BP [F$\bar{4}$3m], He in an interstitial site at the coherent twin boundary with (111) twin plane, twin formed by rotation, charge 0, measured from the bulk ground-state site; r2SCAN (VASP) (remark: not checked against measurements); site energy at 0.0 Å from the fault center with 3 B and 3 P neighbors -0.578 eV; defect site energy at a distance of 4.9 Å from the central plane of the fault in the cation-face direction (coordination: 4 B) 0.004 eV; relative energy of the site coordinated by 4 P, 7.5 Å from the fault centre towards the anion-terminated face 0.202 eV; defect site energy at a distance of 8.2 Å from the central plane of the fault in the cation-face direction (coordination: 4 P) 0.202 eV
InAs [F-43m], interstitial Li at the intrinsic stacking fault on (111), charge +1, relative to its lowest site in the bulk on the polar fault's lower-energy side; r2SCAN (VASP) (remark: not checked against measurements; uncertain by about 0.005 eV from the potential step across the fault); site energy at 12.8 Å from the fault center toward the anion face, next to 4 In and 6 As 0.423 eV
AsB [F$\bar{4}$3m], substitutional N solute on the As site at a coherent (111) twin boundary, rotation twin, charge state 0, relative to the same site in the bulk; PBEsol on rescaled r2SCAN geometries (VASP) (remark: not checked against measurements); segregation energy in a hexagonally stacked layer 1.1 Å from the fault centre towards the cation face 0.085 eV; relative energy of the site in a cubic-stacked layer 1.7 Å from the fault centre towards the anion-terminated face 0.007 eV; relative energy of the site in a cubic-stacked layer 4.5 Å from the fault centre towards the anion-terminated face 0.003 eV
GaP [F$\bar{4}$3m], substitutional N solute on the P site at a coherent (111) twin boundary, rotation twin, charge state 0, relative to the same site in the bulk; PBEsol on rescaled r2SCAN geometries (VASP) (remark: not checked against measurements); segregation energy in a hexagonally stacked layer 1.2 Å from the fault centre towards the cation face 0.006 eV; relative energy of the site in a cubic-stacked layer 2.0 Å from the fault centre towards the anion-terminated face 0.017 eV; relative energy of the site in a cubic-stacked layer 5.1 Å from the fault centre towards the anion-terminated face 0.000 eV
Al$_{3}$Sc [Pm$\bar{3}$m], Mg substituting for Sc at the (111) antiphase boundary, shift vector (1/2)[1$\bar{1}$0], taking its bulk site as zero; r2SCAN (VASP) (remark: not checked against measurements; the reference site may not be converged); site energy at 1.2 Å from the fault center with 11 Al and 1 Sc neighbors -0.501 eV; relative energy of the site adjacent to 12 aluminum atoms at a distance of 3.5 Å from the middle of the fault -0.158 eV; relative energy of the site adjacent to 12 aluminum atoms at a distance of 5.9 Å from the middle of the fault 0.001 eV; relative energy of the site adjacent to 12 aluminum atoms at a distance of 8.3 Å from the middle of the fault -0.038 eV
W [Im-3m], solute Mo on the (110) surface, unreconstructed, with the step along [1-11], on the vicinal (5 4 -1) surface with terraces 11.6 Å wide, one Mo per 8.2 Å of step, relative to Mo in place of a top-layer W atom in the terrace's middle; r2SCAN+rVV10 on rescaled PBEsol geometries (remark: not checked against measurements); site energy E$_{site}$ of an impurity substituting for a host W atom in the step-edge row -0.17 eV; site energy of the solute embedded in the lower terrace in place of a top-layer tungsten atom at the step foot 0.12 eV; energy of the adatom site at the step, with the extra W atom at its bulk chemical potential 0.39 eV; E$_{site}$ (solute adatom on the terrace, μ_W = E$_{bulk}$ per atom) 1.04 eV
Cu [Fm$\bar{3}$m], Sb solute atom at the (111) surface, with respect to substitutional Sb on a mid-terrace top-layer Cu site, unreconstructed stepped (332) surface with 11.7 Å wide terraces separated by close-packed, {111}-microfaceted B steps, one Sb every 7.6 Å along the step direction; PBEsol (remark: not checked against measurements; sensitive to the k-mesh); site energy E$_{site}$ of an impurity substituting for a host Cu atom in the step-edge row -0.42 eV; site energy of the solute embedded in the lower terrace in place of a top-layer copper atom at the step foot 1.01 eV; energy of the adatom site at the step, with the extra Cu atom at its bulk chemical potential -0.12 eV; E$_{site}$ (solute adatom on the terrace, μ_Cu = E$_{bulk}$ per atom) 0.62 eV